Within r²SCAN-D4//ωB97X-D3(BJ), the gas-phase dissociative ionization e⁻ + CrCpF → CrCp⁺ + F + 2 e⁻ (remark: not checked against measurements) is found to have a thermodynamic threshold (T = 0 K) of 12.01 eV.

Within HSE06 on r²SCAN geometries, a Zn atom (bonded to 5 O and 1 H; to 5 O without the defect; 2.13 Å from the defect) at interstitial H (charge -1; as H on metal; nearest metals Zn at 1.7 Å, Zn at 1.7 Å, Zn at 2.1 Å, In at 3.4 Å and Zn at 3.5 Å) in amorphous In-Zn oxide (In:Zn = 1:1) (remark: such values missed their lab check; a learned potential made the glass; usually not the lowest form at this charge; includes a lasting rearrangement of the glass) is found to have a ⁶⁷Zn NQCC (C_Q) of 27.7 MHz.

[Cd(C<sub>6</sub>H<sub>6</sub>O<sub>7</sub>)(H<sub>2</sub>O)<sub>3</sub>] in aqueous solution (octahedral, singlet, ligand bound by 1 alcohol OH and 2 carboxyl O, protonated at carboxyl O and coordinated alcohol O; ligand, in any protonation state: citrate) was studied in B3LYP-D4/C-PCM with 12 explicit outer waters, where its ⟨r(Cd–O_carboxyl)⟩ equals 2.308 Å, its average cadmium–alcohol OH bond length equals 2.383 Å, its average Cd–O<sub>w</sub> bond distance equals 2.318 Å, its total number of HBs donated to the outer solvating waters equals 7 and its number of H-bonds accepted from outer-shell waters equals 6.

the aqueous oxidation of the Si-B bond of SiH2(OH)-BH3⁻ (a cluster model of boron-doped silicon) by H2O2 with HF (3 further explicit waters, etchant at 1 mol/L, its parts already together, one-step oxidation) was studied in LC-ωPBE-D3(BJ)/SMD//B3LYP-D4 (remark: this method missed its lab check), where its ΔG<sub>RC</sub> relative to isolated reactants (T = 25 °C) equals 13.1 kJ mol⁻¹, its Gibbs energy of the transition state relative to the separated reactants (Si-O forms, B-O forms, Si-B breaks, O-O breaks and H transfer, 25 °C) equals 160.5 kJ mol⁻¹ and its free energy of the product complex with respect to the isolated reactants at 25 °C equals -468.5 kJ mol⁻¹.